First-principles data

[PBE0-D3(BJ)/SMD//B3LYP-D4] aqueous oxidation of the Si-Si bond of Si(OH)-Si at a corner of a ten-atom cage cut from silicon and capped with H, as on a (111) face (a cluster model of silicon) by H2SO5, 3 additional explicit water molecules, 1 M preassociated etchant, stepwise oxidation (remark: this method missed its lab check; the change with temperature is unreliable): common logarithm of the transition-state theory (TST) rate per bond per second with 1 molar pre-associated etchant at 80 °C = -1.0, common logarithm of the transition-state theory (TST) rate per bond per second with 1 molar pre-associated etchant at 130 °C = -0.5
[r2SCAN+rVV10] α-cristobalite SiO2(101) slab bearing 4.9 single silanols (≡Si-OH) per square nanometer of surface, band of the Si-O stretch of OH bonded to Hf and Si (one mode per cell) at the reacting site before the step O-HfCl3* + tBuOH → O-HfCl2(OtBu)* + HCl (earlier: HfCl4 binds at O-H and loses Cl as HCl), simulation cell of 1.6 nm² (remark: not checked against measurements; less sure, as it couples to atoms that were held): per-cell infrared absorption intensity for light polarized normal to the surface = 40 km/mol
[PBEsol ΔSCF on r2SCAN+rVV10 geometries] TiN(100) (clean surface), C atom (in C4H10Al; bonded to 3 H and C; one of 2 alike) of the adsorbed product of the step AlEt3 → AlEt2* + Et*, adsorbate coverage of 0.86 per nm² (remark: not checked against measurements; the product may have lower forms; the hole is probably overscreened in this small cell): core-level C 1s binding-energy shift (relative to C bonded to 3 H and C in gaseous AlEt3, after adding the adsorbate-free surface's work function) = -2.10 eV
[r²SCAN] polar orthorhombic (Pca21) Hf0.5Zr0.5O2 with Ga on 12.5% of the cation sites and compensating vacancies on 3.12% of the O sites, (001) film at -2% biaxial strain, one quasi-random Hf14Zr14Ga4O62 cell, uniform polarization reversal with the polar and spacer layers swapping roles (remark: the same calculation in r2SCAN+rVV10 missed its lab check; real films switch at far lower fields): intrinsic coercive field from max. dE/dP along the path, forward switching = 10.5 MV/cm, intrinsic coercive field from the maximum slope of the switching path, backward = 23.0 MV/cm